DFT results

GeSi11 (space group P3m1), Co substituting for Si (site 3 of 11), 1 in 33 / PBE (remark: doubtful: it includes the strain energy of another functional's geometry) / energy of substitution 1.9 eV
chalcopyrite InAgS2, Pt atom occupying an Ag lattice site, 1/8 substitution / r2SCAN / energy of substitution 1.6 eV